Cs₂MoOCl₅(1 0 0) surface in I4mm, no. 107, slab thickness = 14.3 Å
functional: r2SCAN+D3(BJ)
VBM depth below vacuum: 5.9 eV

Sc₄Zr₅(1 1 0) surface in I4/mmm, no. 139, slab thickness = 13.5 Å
functional: HSE06
remark: doubtful: it includes the strain energy of another functional's geometry
specific surface energy: 1.1 J m⁻²